| formula | symmetry | measured | theory | remark | result |
|---|---|---|---|---|---|
| Ca2Mg(PO4)2·2H2O | P-1 | - | r²SCAN | - | electrons per atom (filled shells, H 1s) 0.4; band centre from the valence band top (filled shells, H 1s) -7.37 eV; electrons per atom (filled shells, P 3p) 1.0; band centre from the valence band top (filled shells, P 3p) -4.58 eV; electrons per atom (filled shells, O 2p) 5.1; band centre from the valence band top (filled shells, O 2p) -2.65 eV |
| SmPr2K3O6 | C2/m, #12 | - | HSE | 4f levels left out | calculated least direct gap 5.19 eV |
| Sn3In2Ba2 | C2/m, #12 | - | r²SCAN | - | elastic constant (C44) 18.2 GPa; elastic constant (C55) 16.1 GPa; elastic constant (C66) 30.0 GPa; elastic constant (C15) -4.3 GPa; elastic constant (C25) -2.8 GPa; elastic constant (C35) -2.0 GPa |
| EuCoO3 | Pnma | - | r2SCAN+U | - | effective density of valence states at 300 K 9.7e+19 per cm³; distance to the next valence band of its spin 0.00 eV; distance to the valence top of the other spin 0.38 eV |
| RhZrSc2 | Imm2, #44 | - | r²SCAN | - | width of hyperbolic range 0.00 eV; mean interband ε2 from 800 to 2500 nm 35 |
| Au5Cs6Br | C2/m, #12 | - | r²SCAN | - | nearest neighbours (Cs–Br) 3.63 Å; nearest neighbours (Cs–Au) 3.64 Å |
| LaCmV2O8 | I-4m2, #119 | - | r²SCAN | - | calculated least direct gap 2.75 eV |
| CrMo2V | P4/mmm, #123 | - | r²SCAN | - | states at the Fermi level per eV per atom of its element (V 3d) 0.45; states at the Fermi level per eV per atom of its element (Mo 4d) 0.30; states at the Fermi level per eV per atom of its element (Cr 3d) 0.54 |
| Zn3CaGe2 | C2/m, #12 | - | HSE | - | calculated band gap 0.0 eV |
| K2GeF6 | P-3m1, #164 | refractive index 1.383 (single crystal, at 589 nm, in the basal plane) | r2SCAN shifted to the HSE06 gap | - | refractive index at long wavelengths 1.42; electronic permittivity 2.03; refractive index at 589 nm 1.43; birefringence at long wavelengths 0.010; birefringence at 589 nm 0.010; Abbe number 120 |
| CeMg2Si2-type Pd2BaAs2 | - | - | r²SCAN | - | interband ε2 (3 eV) 7.2; interband ε2 (5 eV) 6.1 |
| Ti3Ga2 | P4/mbm | - | r²SCAN | - | magnetic moment 0.0 μB per atom |